Computed values

When ordered NaBa0.5Sr0.5As (P-4m2) is calculated with HISS, the bulk elastic modulus is 30 GPa. We ran PBEsol+D3 on KNa2ZnH5 (Immm) (-0.5% biaxial strain in the (001) plane) and found that its E_strain is 0.340 meV/atom and its mean in-plane stress (negative in compression) is -0.375 GPa. When ordered Zn1.5Cd0.5OS (C2) (+3% (001) biaxial strain, out-of-plane dimension fixed) is calculated with r2SCAN+D4 (remark: doubtful), the relative permittivity εr (electronic contribution, averaged over directions) is 5.482 and the polarization-averaged long-wavelength refractive index is 2.341. When In2AsSb (R3m) is calculated with DFT-r2SCAN (remark: without LO-TO splitting), the ω_max(Γ) is 210 cm^-1.